Crystal & Symmetry & System & Method & Remark & Result \\
\hline
Pca2₁ ZrO$_{2}$ with 6.25% Y on cation sites, compensated by vacancies on 1.56% of O sites & - & single-domain (001) epitaxial film at -1% in-plane biaxial strain, single Zr$_{30}$Y$_{2}$O$_{63}$ SQS, 1 ∥ long axis, 3 ∥ polarization defined relative to the fluorite phase & r²SCAN+rVV10 & not checked against measurements & piezoelectric charge constant d$_{33}$,f of a clamped film, perpendicular to the film plane -3.22 pm/V \\
reaction of the HF$_{2}$⁻ anion with Ge(SiH$_{3}$)(OH)$_{2}$–SiH$_{3}$ (model compound for SiGe) that cleaves the Ge–Si linkage in water & - & 1 further explicit water, etchant at 1 mol/L, associative path & LC-ωPBE-D3(BJ)/SMD//B3LYP-D4 & this method missed its lab check; with so few waters the separated reactants lie too high, so the etchant seems too reactive & relative Gibbs energy of the pre-reactive complex (25 °C, separated reactants as zero) 17.4 kJ/mol; ΔG$_{TS1}$ relative to the sum of the isolated reactants (Ge–F bond making, T = 25 °C) 56.9 kJ/mol; relative free energy ΔG of the adduct IM1 at 25 °C (separated reactants taken as zero) 43.0 kJ/mol; second-intermediate free energy referenced to the free reactants (bond broken, entering group bonded to the centre, 25 °C) 137.3 kJ/mol; TS3 Gibbs energy vs. free reactants (3 H transfers, 25 °C) 141.9 kJ/mol; relative free energy of the product complex (PC) at 25 °C, with the sum of the isolated reactants set to zero -20.5 kJ/mol \\
2×1 reconstruction of Si(100) with one H at each end of every dimer & - & ordered monolayer of the alkyne C6H10 (Si-H* + R-C≡CH → Si-CH=CHR*, R = butyl), coverage 3.38 molecules nm⁻², 2 per surface cell & rev-vdW-DF2 & this kind of calculation missed its lab check & monolayer thickness d between the uppermost atoms of the uncoated substrate and of the molecules, neglecting H 5.2 Å \\
pristine RuAl (110) facet & - & surface Ru atom (bonded to H, 6 Al and 4 Ru; level with the adsorbate-free surface's top heavy atom; one of 2 alike) beside reacted HF (split into F (on Al and Ru) and H (on Ru)), surface coverage 1.00 nm⁻² & r²SCAN ΔSCF on r²SCAN+rVV10 geometries & its lab check passed, but had no case like this; its calibration, in a metal, may not carry over; other products may be lower & Ru 3d5/2 binding energy (referenced to the Fermi level, calibrated to one measured line) 278.62 eV \\
monoclinic HfO2 & P21/c & interstitial Ni, charge +1, spin 1/2, about Ci symmetry, nucleus: Hf with 7 O at 2.04 to 2.25 Å, 3.78 Å from the atom with the most spin, mean of 2 alike & HSE06 & hardly checked against measurements for such a metal; the isotropic part lacks core polarization & isotropic component of the ¹⁷⁷Hf hyperfine tensor 1.26 MHz; b(¹⁷⁷Hf) in A∥ = a + 2b 0.31 MHz \\
N diffusion away from the bulk at the Si-terminated TaSi$_{2}$(10-12) surface & - & areal density 1.0 N atoms/nm², from the strongest binding site no more than 2.15 Å below the surface to the strongest one on it & r²SCAN+rVV10 + harmonic transition-state theory on rescaled rev-vdW-DF2 geometries and vibrations & not checked against measurements & common logarithm of the first-order rate constant (s⁻¹) at 200 °C 7.1; common logarithm of the first-order rate constant (s⁻¹) at 300 °C 8.2; common logarithm of the first-order rate constant (s⁻¹) at 400 °C 8.9 \\
the reaction Ru(chd)(CO)3* → Ru(CO)3* + chd* on Ru(0001) precovered with 7.5 NH per nm² & - & 1.59 nm² cell, chd: 1,3-cyclohexadiene & rev-vdW-DF2 & this method missed its lab check on clean surfaces' barriers; only an estimate, as no saddle converged & activation energy from the adsorbed reactant 1.84 eV; apparent activation barrier, referenced to the gas-phase reactant -1.07 eV \\
bare (111)-oriented iridium surface & - & C atom (in C9H17N2Zr; bonded to H, 2 C and Zr; one of 5 alike) of reacted ZrCp(NMe2)3 (split into C9H17N2Zr (on Ir) and C2H6N (on Ir)), surface coverage 0.98 nm⁻² & r²SCAN ΔSCF on r²SCAN+rVV10 geometries & not checked against measurements; other products may be lower; a charge-transfer final state, so the main line may lie higher & core-level C 1s binding-energy shift (relative to C bonded to H, 2 C and Zr in gaseous ZrCp(NMe2)3, after adding the adsorbate-free surface's work function) 0.40 eV; final-state (screening) part of the C 1s shift (relative to C bonded to H, 2 C and Zr in gaseous ZrCp(NMe2)3, after adding the adsorbate-free surface's work function) -1.67 eV \\
gaseous GaOCl⁻ & - & doublet, anion of: chlorooxogallium & ωB97X-D3(BJ) & - & harmonic frequency 1 of 3 (lowest to highest) 152 cm⁻¹; harmonic frequency 2 of 3 (lowest to highest) 278 cm⁻¹; harmonic frequency 3 of 3 (lowest to highest) 771 cm⁻¹ \\
amorphous Si3N4 with 4.3 NH2 and 4.3 NH per nm², carrying the product of RuO4 → RuO4* (with new covalent bonds) & - & reaction RuO2(μ-O)2* + H2 → RuHO(OH)(μ-O)2*, 10 Pa gas pressure, 1.16 nm² cell & transition-state theory on HSE06-D3(BJ)//r²SCAN+rVV10 & not checked against measurements; a spin crossing wasn't calculated; its edge-sharing tetrahedra may be unusually reactive; one patch of a glass that a learned potential made; the precursor's own reaction is doubtful; the product can fall back, so it assumes a further step that takes 1 s; the slab has a lower form; with estimated vibrations & log10 of the net rate per site in s⁻¹ at 150 °C, ignoring competing reactions -10.9; log10 of the net rate per site in s⁻¹ at 250 °C, ignoring competing reactions -10.9; log10 of the net rate per site in s⁻¹ at 350 °C, ignoring competing reactions -10.9; log10 of the net rate per site in s⁻¹ at 450 °C, ignoring competing reactions -10.9 \\
tetragonal (P42/nmc) HfO2 with Si on 3.12% of the cation sites and uncompensated vacancies on 1.56% of the O sites & - & stress-free, one quasi-random Hf31SiO63 cell & PBEsol & not checked against measurements & shortest cell edge in the pseudocubic setting 5.038 Å; intermediate edge length of the pseudocubic cell 5.040 Å; max(a$_{pc}$, b$_{pc}$, c$_{pc}$) 5.161 Å \\
amorphous InGaZnO4 of low density (5.53 g/cm³) & - & O atom (bonded to 1 In, 1 Ga and 1 Zn; 2.68 Å from the defect) at an O vacancy (charge +2; the missing O was bonded to 1 In, 2 Ga and 1 Zn; nearest metals Ga at 2.1 Å, Ga at 2.2 Å, In at 2.5 Å, Zn at 2.8 Å and Ga at 3.7 Å) & LAK on r²SCAN geometries & such values missed their lab check; a learned potential made the glass & ¹⁷O C_Q 4.04 MHz \\
gas-phase reaction Ru(EtCp)2 + C6H5OH → Ru(OC6H5)(EtCp) + EtCpH & - & second reactant: a molecular model of a phenolic hydroxyl; surface modeled: an oxidised carbon mask, or a resist; EtCpH: 1-ethylcyclopentadiene & ωB97X-D3(BJ) & - & entropy of activation at 298 K and 1 bar (singlet pathway, from separated reactants) -174.0 J/(mol K); ZPE contribution to ΔH‡ relative to the separated reactants on the singlet surface -13.7 kJ/mol \\
amorphous Al2O3 with 7.2 OH per nm² & - & reaction O-H* + MoCl5 → O-MoCl4* + HCl at a full inhibitor layer of dichlorodimethylsilane (bound by SiMe2Cl2 + H* → SiC2H6Cl* + HCl; 3.6 per nm²), less one molecule per cell,, 1.11 nm² cell, gas at 10 Pa & transition-state theory on optB88-vdW//r²SCAN+rVV10 & not checked against measurements; one patch of a glass that a learned potential made; the slab has a lower form; with estimated vibrations & log10 of the net rate per site in s⁻¹ at 250 °C, ignoring competing reactions -4.9; log10 of the net rate per site in s⁻¹ at 400 °C, ignoring competing reactions -4.0; log10 of the net rate per site in s⁻¹ at 550 °C, ignoring competing reactions -3.4 \\
reaction 2 Co(acac)2(g) + 9 Al(CH3)3(g) → Co2Al9(s) + 5/6 CH3CHCH2(g) + 21/2 C2H4(g) + 8 CO(g) + 31/2 CH4(g) & - & acac: acetylacetonate & optB88-vdW//rev-vdW-DF2 & this method missed its lab check, putting depositions too far uphill & ΔE$_{rxn}$ (electronic) 5.52 eV; ΔG at 200 °C with each gas at 1 bar -9.05 eV; ΔG at 300 °C with each gas at 1 bar -11.88 eV; ΔG at 400 °C with each gas at 1 bar -14.64 eV \\
amorphous oxide with a metal composition of In:Ga:Zn = 1:3:6 & - & O atom (neighbours Ga at 1.83 Å (which has 4 O), Zn at 1.99 Å (4 O), Zn at 2.08 Å (5 O), Ga at 2.21 Å (5 O)), sample 2, generated by quenching, no defect introduced, smeared by 1 eV, energy axis anchored to the peak position measured for ZnO & r²SCAN with half a core hole & such values missed their lab check; a learned potential made the glass & O K-edge XANES onset energy at σ = 0.25 Mb 532.64 eV; O K-edge XAS intensity-weighted average energy (IWAE, 528–548 eV) 538.86 eV; E$_{peak}$ (O K-edge XAS, peak 1 of 3) 535.4 eV; energy of the 2nd of 3 maxima in the oxygen K-edge X-ray absorption spectrum 540.8 eV; O K-edge absorption peak energy (3rd of 3 peaks) 543.4 eV \\
L12 Pt$_{3}$Ti & - & structure optimized with r2SCAN & PBEsol + Boltzmann transport with a constant mean free path & the same calculation in r2SCAN missed its lab check; the mean Hall coefficient's sign depends on the scattering that is assumed; may not be converged & apparent carrier conc. n$_{Hall}$ at 295 K (from magnitude of avg. R$_{H}$) 29.9 ×10²² cm⁻³; Hall-effect mobility at 295 K per nm of carrier mean free path 0.0596 cm2/V·s \\
α-cristobalite SiO$_{2}$(101) with 4.9 Q³ silanols/nm² & - & Sn atom (in C6H18N3Sn; bonded to 3 N, and to O of the surface) of the adsorbed product of the step O-H* + Sn(NMe2)4 → O-Sn(NMe2)3* + HNMe2, surface coverage 0.61 nm⁻² & r²SCAN ΔSCF on r²SCAN+rVV10 geometries & its lab check passed, but had no case like this; its calibration, in a metal, may not carry over; the product may have lower forms & Sn 3d5/2 XPS binding energy referred to the vacuum level of the surface before adsorption and calibrated to a single measured peak 492.81 eV \\
CH$_{3}$Cl* → CH$_{3}$* + Cl* on Co(0001) & - & - & r²SCAN+rVV10//rev-vdW-DF2 & not checked against measurements & reaction energy for separately adsorbed reactants and products -2.00 eV \\
non-polar orthorhombic (Pbcn) HfO2 with La on 6.25% of the cation sites and compensating vacancies on 1.56% of the O sites, with the dopants filling adjacent cation planes in turn, normal to the polar phase's c axis & - & unstrained Hf$_{30}$La$_{2}$O$_{63}$ supercell & PBEsol & not checked against measurements & energy relative to the polar orthorhombic Pca2_1 phase 59.4 meV per formula unit \\
the gas-phase dissociative electron attachment e⁻ + Ru(Me-amd)(CO)2 → Ru(Me-amd)(CO)⁻ + CO & - & Me-amd: N,N'-dimethylacetamidinato & PBE0-D3(BJ)//ωB97X-D3(BJ) & not checked against measurements & 0 K thermochemical limit for the reaction 1.49 eV \\
cubic rhodium & Fm-3m & free-standing (100) nanofilm (thickness 0.76 nm), 4 atomic layers thick, top surface covered by an ordered chlorine overlayer at 6.9 atoms nm⁻², T = 300 K, current ∥ [011], from atomic-sphere projections & r2SCAN & - & ballistic conductance projected onto the Cl adsorbate, normalized to the total 1.7 %; G$_{layer}$/G$_{total}$ (ballistic, layer 1 from the top) 24.8 %; G$_{layer}$/G$_{total}$ (ballistic, layer 2 from the top) 21.5 %; G$_{layer}$/G$_{total}$ (ballistic, layer 3 from the top) 22.9 %; G$_{layer}$/G$_{total}$ (ballistic, layer 4 from the top) 29.1 % \\
[Ca(C$_{6}$H$_{4}$O$_{2}$)(H$_{2}$O)$_{6}$] in aqueous solution & - & capped octahedral, singlet, ligand bound by 1 phenolic O; ligand, in any protonation state: catecholate & ωB97M-V/SMD//B3LYP-D4 with no outer waters & - & Wiberg bond order from Ca to the ligand's phenolic O 0.07; min. Ca–O(aqua) Wiberg bond order (WBO) 0.04; highest Wiberg bond index (WBI) between Ca and a coordinated water molecule 0.06 \\
GaN(0001), with H on three in four of the top Ga atoms & - & - & PBEsol ΔSCF on r²SCAN+rVV10 geometries & its lab check passed, but had no case like this; the slab has an unscreened polarization field; its calibration, in a metal, may not carry over & interior Ga 2p3/2 BE (depth ≈ 4 Å, vs. E$_{vac}$, one-point calibration to experiment) 1122.60 eV \\